Calculated properties

HfCl4 adsorbed on a full inhibitor layer of pyridine (bound by pyridine → C5H4N* + ½ H2; 4.2 per nm²) on bare Pt(111) (1.67 nm² cell) was studied in transition-state theory on r²SCAN+rVV10 (remark: not checked against measurements; with estimated vibrations), where its Arrhenius desorption activation energy of the intact molecule at 250 °C equals 0.54 eV, its log10 A (s⁻¹), molecular desorption, 250 °C equals 17.2, its log10 of the rate coefficient for molecular desorption in s⁻¹ at 150 °C equals 10.8, its log10 of the rate coefficient for molecular desorption in s⁻¹ at 250 °C equals 12.0 and its log10 of the rate coefficient for molecular desorption in s⁻¹ at 350 °C equals 12.8.

Within optB88-vdW//r²SCAN+rVV10, the reaction O-[C4H12NSi]* + WCl5 → O-WCl4* + [C4H12NSi]Cl at a full inhibitor layer of bis(dimethylamino)dimethylsilane (bound by SiMe2(NMe2)2 + H* → SiC4H12N* + C2H7N; 1.8 per nm²) on amorphous Al2O3 surface with an OH density of 7.2 nm⁻² (slab cell with a surface area of 1.11 nm²) (remark: not checked against measurements; from a constrained structure, not a true saddle; one patch of a glass that a learned potential made; the slab has a lower form; the true top may be higher) is found to have an apparent barrier (transition state vs. separated reactants) of -0.63 eV.

Within r²SCAN+rVV10, the reaction Ru(acac)3 → Ru(acac)2* + acac* (Ru(acac)3 = tris(acetylacetonato)ruthenium) on clean tungsten (110) surface (slab cell with a surface area of 1.48 nm²) (remark: a structure isn't fully relaxed) is found to have a Bader atomic charge of the Ru atom taking part in the reaction, at the transition state of 0.68 e.

Within r²SCAN+rVV10, the reaction RuCpEt(CO)2 → Ru(C5H5)Et(CO)* + CO* (RuCpEt(CO)2 = dicarbonyl(cyclopentadienyl)(ethyl)ruthenium) at a full inhibitor layer of butanethiol (bound by BuSH → C4H9S* + ½ H2; 5.6 per nm²), less one molecule per cell, on bare TiN(100) (1.78 nm² cell) (remark: not checked against measurements; the inhibitors move aside, over an unknown barrier; the reference layer relaxed to a lower form) is found to have a final-state energy with products adsorbed, relative to reactants at infinite separation of 1.72 eV.

Within rev-vdW-DF2//r²SCAN+rVV10, the reaction CCTBA → Co2(CO)5(C6H10)* + CO* (CCTBA = dicobalt hexacarbonyl tert-butylacetylene) at a full inhibitor layer of butanethiol (bound by BuSH → C4H9S* + ½ H2; 5.7 per nm²), less one molecule per cell, on clean ruthenium (0001) surface (slab cell with a surface area of 1.57 nm²) (remark: not checked against measurements; a spectator ligand has slipped on or left its metal; other bonds change too) is found to have a final-state energy with products adsorbed, relative to reactants at infinite separation of 1.13 eV.

Within optB88-vdW//r²SCAN+rVV10, the reaction [C2H4S2]H* + Hf(NMe2)4 → [C2H4S2]Hf(NMe2)3* + HNMe2 (Hf(NMe2)4 = tetrakis(dimethylamido)hafnium) at a full inhibitor layer of 1,2-ethanedithiol (bound by ethanedithiol + OH* → C2H5S2* + H2O; 3.3 per nm²), less one molecule per cell, on amorphous HfO2 with 6.7 OH per nm² (1.19 nm² cell) (remark: not checked against measurements; one patch of a glass that a learned potential made) is found to have an apparent barrier (transition state vs. separated reactants) of -1.00 eV, a final-state energy with products adsorbed, relative to reactants at infinite separation of -1.68 eV and a reaction energy between isolated reactants and isolated products of -0.93 eV.

Within transition-state theory on r²SCAN+rVV10, HfCl4 adsorbed on a full inhibitor layer of (dimethylamino)dimethyl(octyl)silane (bound by SiMe2(nOct)(NMe2) + H* → SiC10H23* + C2H7N; 2.8 per nm²), less one molecule per cell, on amorphous SiO2 surface with an OH density of 4.1 nm⁻² (supercell area 1.45 nm², p_gas = 10 Pa) (remark: not checked against measurements; one patch of a glass that a learned potential made; the reference layer relaxed to a lower form; the slab has a lower form; with estimated vibrations) is found to have a log10 of the equilibrium fractional coverage of the molecular (non-dissociated) precursor state at 250 °C, ignoring its reactions of -4.2.

The reaction Ru(cymene)(chd·H)* + H2 → RuH(cymene)* + chd·H2 on hydroxylated monoclinic ZrO2(-111), with 4.5 bridging OH per nm², carrying the product of O-H* + Ru(cymene)(chd) → O-Ru(cymene)(chd·H)* (supercell area 1.33 nm², p_gas = 10 Pa) was studied in transition-state theory on rev-vdW-DF2//r²SCAN+rVV10 (remark: not checked against measurements; a lower path may exist), where its activation energy of the reaction from the adsorbed state, from the local Arrhenius slope at 250 °C equals 0.79 eV, its log10 of the first-order rate constant for reaction of the adsorbed species, in s⁻¹, at 250 °C equals 5.0, its log10 of the reverse rate constant in s⁻¹ at 250 °C equals 12.8 and its log10 of the probability of reaction per gas-surface collision at 250 °C equals -12.1.

The initial uptake of MoO2Cl2 with no inhibitor on Cu(100), with half a layer of Cl in fourfold hollows (c(2×2)) versus amorphous HfO2 with 6.7 OH per nm² (precursor at 10 Pa) was studied in transition-state theory on r²SCAN+rVV10 (no better than guessing on published processes) (remark: this method missed its lab check on sticking probabilities; first steps on ideal surfaces, not a film's selectivity; one patch of a glass that a learned potential made; the limits are for a further step that takes 1 s or no time; this approach missed its lab check on selectivity; uptake on Cl-covered Cu is rough), where its lower limit of the log₁₀ uptake-rate ratio, Cl-covered Cu to HfO2, at 250 °C equals -21.0, its lower limit of the log₁₀ uptake-rate ratio, Cl-covered Cu to HfO2, at 400 °C equals -19.9, its lower limit of the log₁₀ uptake-rate ratio, Cl-covered Cu to HfO2, at 550 °C equals -19.2, its upper limit of log10 of the uptake rate on Cl-covered Cu over that on HfO2 at 250 °C equals -9.5, its upper limit of log10 of the uptake rate on Cl-covered Cu over that on HfO2 at 400 °C equals -8.4 and its upper limit of log10 of the uptake rate on Cl-covered Cu over that on HfO2 at 550 °C equals -7.7.

Within transition-state theory on optB88-vdW//r²SCAN+rVV10, (benzene)(1,3-cyclohexadiene)ruthenium adsorbed on a full inhibitor layer of butanethiol (bound by BuSH → C4H9S* + ½ H2; 6.1 per nm²) on clean copper (111) surface (supercell area 1.48 nm², p_gas = 10 Pa) (remark: not checked against measurements; with estimated vibrations) is found to have a log10 of the equilibrium fractional coverage of the molecular (non-dissociated) precursor state at 250 °C, ignoring its reactions of -9.7.

The reaction Ru(EtCp)2 → C14H17Ru* + H* (by C-H scission; Ru(EtCp)2 = bis(ethylcyclopentadienyl)ruthenium) at a full inhibitor layer of trimethoxy(propyl)silane (bound by Si(nPr)(OMe)3 → SiC6H15O3* + ½ H2; 1.4 per nm²) on clean cobalt (0001) surface (supercell area 1.47 nm², p_gas = 10 Pa) was studied in transition-state theory on rev-vdW-DF2//r²SCAN+rVV10 (remark: not checked against measurements; an unconfirmed saddle; assumes that the H is carried off; the inhibitors move aside, over an unknown barrier; with estimated vibrations), where its log10 of the site-normalized net reaction rate in s⁻¹ at 150 °C, with competing channels neglected equals -3.2, its log10 of the site-normalized net reaction rate in s⁻¹ at 250 °C, with competing channels neglected equals -2.9 and its log10 of the site-normalized net reaction rate in s⁻¹ at 350 °C, with competing channels neglected equals -2.6.

Within optB88-vdW//r²SCAN+rVV10, H2 adsorbed on amorphous MoO3 with 4.1 OH per nm² (a model of molybdenum's native oxide), carrying the product of O-H* + MoO2(acac)2 → O-MoO2(acac)* + Hacac (slab cell with a surface area of 1.46 nm²) (remark: not checked against measurements; one patch of a glass that a learned potential made; the precursor's own reaction is doubtful) is found to have a molecular ΔE_ads (negative for binding) of -0.12 eV.

RuO4 adsorbed on Si(100)-2×1 fully covered by H–Si–Si–NH2 dimers with the same orientation along the row (slab cell with a surface area of 1.18 nm²) was studied in transition-state theory on HSE06-D3(BJ)//r²SCAN+rVV10 (remark: not checked against measurements; a lower, reacted state exists; an electron probably moves on adsorption; its electronic state is in doubt), where its Arrhenius desorption activation energy of the intact molecule at 250 °C equals 0.53 eV, its log10 of the rate coefficient for molecular desorption in s⁻¹ at 150 °C equals 8.3, its log10 of the rate coefficient for molecular desorption in s⁻¹ at 250 °C equals 9.5, its log10 of the rate coefficient for molecular desorption in s⁻¹ at 350 °C equals 10.3 and its log10 of the rate coefficient for molecular desorption in s⁻¹ at 450 °C equals 10.9.

The reaction C4H9S* + H2 → BuSH + H* at a full inhibitor layer of butanethiol (bound by BuSH + OH* → C4H9S* + H2O; 5.7 per nm²) on wz-CoO(0001) with 5.7 bridging OH nm⁻², as a model of the native oxide on cobalt (slab cell with a surface area of 1.40 nm²) was studied in optB88-vdW//r²SCAN+rVV10 (remark: r2SCAN+rVV10 missed its lab check on layers' densities and losses; a higher saddle may lie on the way; an unconfirmed saddle; the reference surface relaxed to a lower form; the surface rearranged as it relaxed; this method nearly closes the oxide's gap), where its apparent barrier (transition state vs. separated reactants) equals 1.04 eV.

Triisobutylaluminium adsorbed on a full inhibitor layer of aniline (bound by aniline → C6H6N* + ½ H2; 2.6 per nm²) on clean molybdenum (110) surface (slab cell with a surface area of 1.54 nm²) was studied in transition-state theory on optB88-vdW//r²SCAN+rVV10 (remark: not checked against measurements; with estimated vibrations), where its Arrhenius desorption activation energy of the intact molecule at 250 °C equals 1.21 eV, its log10 of the rate coefficient for molecular desorption in s⁻¹ at 150 °C equals 5.0, its log10 of the rate coefficient for molecular desorption in s⁻¹ at 250 °C equals 7.8 and its log10 of the rate coefficient for molecular desorption in s⁻¹ at 350 °C equals 9.7.

Within rev-vdW-DF2//r²SCAN+rVV10, MoCl5 adsorbed on a full inhibitor layer of butanethiol (bound by BuSH + OH* → C4H9S* + H2O; 5.8 per nm²), less one molecule per cell, on hydroxylated hexagonal La2O3(0001), with 10.0 OH per nm² (1.20 nm² cell) (remark: not checked against measurements; the slab has a lower form; the surface has many forms, and lower ones may exist) is found to have a molecular ΔE_ads (negative for binding) of -0.75 eV.